Compound & Symmetry & Case & Functional & Remark & Result \\
\hline
Si$_2$CGe & P3m1 & - & SCAN & - & D(E) averaged from about 0.2 eV below to about 0.2 eV above E$_F$ 0.209 states/eV per atom \\
Hf$_4$Ga$_3$Al & Pmmm & - & PBEsol & - & D(E) averaged from about 0.2 eV below to about 0.2 eV above E$_F$ 0.701 states/eV per atom \\
Nb$_4$CN$_3$ & P$\bar{3}$m1 & under uniaxial strain of +1% in the [0001] direction & PBEsol & - & D(E) averaged from about 0.2 eV below to about 0.2 eV above E$_F$ 0.350 states/eV per atom; E(ε) − E(0) 1.078 meV atom⁻¹; uniaxial stress σ (positive in tension) 3.247 GPa \\
purple plague (AuAl$_2$) & Fm$\bar{3}$m & - & PBE & - & D(E) averaged from about 0.2 eV below to about 0.2 eV above E$_F$ 0.306 states/eV per atom; mean Fermi speed 11.01 10⁵ m/s; shear modulus (VRH average) 38.13 GPa; polycrystalline Young's modulus (Hill) 102.0 GPa; C$_{11}$ 139.2 GPa; C$_{12}$ 87.22 GPa \\
SrCuO$_2$ & Cmcm & - & TPSS & - & D(E) averaged from about 0.2 eV below to about 0.2 eV above E$_F$ 0.177 states/eV per atom \\
FeCdGa$_4$Bi$_4$ & C222 & under an applied pressure of 4.5 GPa & BLYP & - & D(E) averaged from about 0.2 eV below to about 0.2 eV above E$_F$ 0.653 states/eV per atom \\
W$_3$Ag & P2/m & under uniaxial strain of -3% in the [010] direction & LDA & - & D(E) averaged from about 0.2 eV below to about 0.2 eV above E$_F$ 0.629 states/eV per atom \\
TiPtSiGe & Pmc2$_1$ & biaxially strained by +4.5% in the (001) plane & LAK & - & D(E) averaged from about 0.2 eV below to about 0.2 eV above E$_F$ 0.527 states/eV per atom; E(ε) − E(0) 34.04 meV atom⁻¹; ⟨σ$_∥$⟩ (tension positive) 6.950 GPa \\
TaWN$_2$ & Pmm2 & biaxially strained by +0.5% in the (010) plane & PBEsol & - & D(E) averaged from about 0.2 eV below to about 0.2 eV above E$_F$ 0.389 states/eV per atom; mean Fermi speed 5.130 10⁵ m/s; E(ε) − E(0) 1.300 meV atom⁻¹; ⟨σ$_∥$⟩ (tension positive) 4.155 GPa \\
TiNbAl$_6$ & C2/m & - & r²SCAN & - & D(E) averaged from about 0.2 eV below to about 0.2 eV above E$_F$ 0.315 states/eV per atom \\
Te & C2/m & - & LDA & doubtful: the k-mesh, or the interpolation on it, may be too coarse & D(E) averaged from about 0.2 eV below to about 0.2 eV above E$_F$ 0.362 states/eV per atom \\
InPbTe & R$\bar{3}$m & - & r2SCAN+rVV10 & - & D(E) averaged from about 0.2 eV below to about 0.2 eV above E$_F$ 0.187 states/eV per atom \\
Pd$_2$GeSi & P2$_1$ & - & LDA & - & D(E) averaged from about 0.2 eV below to about 0.2 eV above E$_F$ 0.292 states/eV per atom \\
C16 Zr$_2$Fe & - & - & rev-vdW-DF2 & - & D(E) averaged from about 0.2 eV below to about 0.2 eV above E$_F$ 0.988 states/eV per atom \\
MnFeCo$_2$Ni$_4$ & P$\bar{4}$m2 & - & r²SCAN & - & D(E) averaged from about 0.2 eV below to about 0.2 eV above E$_F$ 0.694 states/eV per atom; spin polarization around the Fermi energy -57.89 %; maximum spin magnetic moment on a single atom 3.564 μB \\
HgCl & I41/amd & - & LDA & doubtful & D(E) averaged from about 0.2 eV below to about 0.2 eV above E$_F$ 0.485 states/eV per atom \\
CsBaSb4 & Pm & -1% biaxial strain in the (100) plane & revPBE+D3(BJ) & - & D(E) averaged from about 0.2 eV below to about 0.2 eV above E$_F$ 0.277 states/eV per atom; E(ε) − E(0) 0.719 meV atom⁻¹; ⟨σ$_∥$⟩ (tension positive) -0.340 GPa \\
Co3Pb2 & R-3m & - & LDA & - & D(E) averaged from about 0.2 eV below to about 0.2 eV above E$_F$ 1.478 states/eV per atom; spin polarization around the Fermi energy -56.27 %; maximum spin magnetic moment on a single atom 1.144 μB \\
3C-BaRuO$_3$ & - & - & LDA & - & D(E) averaged from about 0.2 eV below to about 0.2 eV above E$_F$ 0.733 states/eV per atom; spin polarization around the Fermi energy 6.78 %; maximum spin magnetic moment on a single atom 0.966 μB \\
Co$_2$Ni$_2$As$_3$P & Pmm2 & under an applied pressure of 5 GPa & PBEsol & - & D(E) averaged from about 0.2 eV below to about 0.2 eV above E$_F$ 0.591 states/eV per atom \\
Heusler MnFe2Al & Fm-3m & - & PBEsol & not the ground state; doubtful & D(E) averaged from about 0.2 eV below to about 0.2 eV above E$_F$ 0.448 states/eV per atom; spin polarization around the Fermi energy 82.11 % \\
FeNiB$_2$ & Pmc2$_1$ & biaxially strained by +2.25% in the (001) plane & r²SCAN & doubtful & D(E) averaged from about 0.2 eV below to about 0.2 eV above E$_F$ 0.124 states/eV per atom \\
Pd$_2$Si & P6$_3$/mmc & - & PBEsol & - & D(E) averaged from about 0.2 eV below to about 0.2 eV above E$_F$ 0.465 states/eV per atom \\
AuAlO2 & P4/mmm & - & LDA & doubtful: the average over energy may be far from the value at the Fermi level itself, and can even change the other way & D(E) averaged from about 0.2 eV below to about 0.2 eV above E$_F$ 0.511 states/eV per atom \\